DFT results

- YTi2Co2 (space group I4/mmm), Cu substituting for Co, 1 in 10: r2SCAN meta-GGA substitution energy 0.4 eV
- CmO2 (space group Fm-3m), substitutional Ta on the Cm site, 1/8 substitution: SCAN+rVV10 (remark: doubtful: it includes the strain energy of another functional's geometry) substitution energy -0.2 eV
- 6R-tantalum(IV) selenide, substitutional Cu on the Ta site (site 1 of 2), 1/8 substitution: MACE-MPA-0 (machine-learned potential) (remark: doubtful: it includes the strain energy of another functional's geometry) substitution energy 2.6 eV
- Ge8SSe7 (space group Pm), substitutional As on the Se site (site 3 of 5), 1/14 substitution: r2SCAN meta-GGA (remark: doubtful: it includes the strain energy of another functional's geometry) substitution energy 1.4 eV
- Nb4Al2CN (space group P-3m1), substitutional Ta on the Nb site (next to 3 C), 1/16 substitution: DFT (PBEsol) substitution energy 0.0 eV
- Sr2PtNSb (space group P4/mmm), substitutional Sn on the Sb site, 1/6 substitution: optB88-vdW (remark: doubtful: it includes the strain energy of another functional's geometry) substitution energy 1.0 eV
- BaH5O3Br (space group P4/nmm), substitutional Cl on the O site (1-fold site), 1/12 substitution: SevenNet-l3i5+D3(BJ) (machine-learned potential) substitution energy 1.5 eV
- InGa4Al3Sb8 (space group R3m), substitutional Cd on the Ga site (site 4 of 4), 1/16 substitution: r2SCAN+rVV10 substitution energy 0.7 eV
- Cs2PdHgBr6 (space group I4/mmm), substitutional S on the Br site (next to 1 Pd), 1/24 substitution: WC (remark: doubtful: it includes the strain energy of another functional's geometry) substitution energy 2.1 eV
- cristobalite-type germanium oxide (space group P4_12_12), substitutional Pt on the Ge site, 1/8 substitution: MACE-MPA-0 (machine-learned potential) substitution energy 5.8 eV
- CsKSiH6 (space group F-43m), substitutional Sb on the Si site, 1/8 substitution: DFT (PBEsol) substitution energy 3.1 eV
- Ta2AlC MAX phase (space group P6_3/mmc), substitutional In on the Ta site, 1/16 substitution: PET-MAD-S 1.6 (machine-learned potential) substitution energy 3.2 eV
- Ir2Pt (space group P-3m1), Ni substituting for Pt, 1 in 9: HSE06 hybrid DFT substitution energy 0.0 eV
- Pt3CuAl2 (space group P4/mmm), Zn substituting for Cu, 1 in 4: DFT (PBEsol) substitution energy -0.6 eV
- VWCr2 (space group P4/mmm), substitutional Hf on the W site, 1/8 substitution: DFT (PBEsol) substitution energy 0.8 eV
- BaAu2GaSi (space group Cmme), substitutional Pd on the Au site (4-fold site), 1/12 substitution: r2SCAN+rVV10 substitution energy -0.5 eV